Sr and Zr co-doped wurtzite GaN (8.33% and 8.33% of cation sites, respectively), zero stress, one Ga₄₀Sr₄Zr₄N₄₈ special quasirandom structure (SQS) by r²SCAN+rVV10 -> mean Born effective charge of Ga (perpendicular to c) 2.68 e, mean Born effective charge of Ga (along c) 2.80 e, mean Born effective charge of Sr (perpendicular to c) 2.30 e, mean Born effective charge of Sr (along c) 2.52 e, mean Born effective charge of Zr (perpendicular to c) 3.89 e, mean Born effective charge of Zr (along c) 4.41 e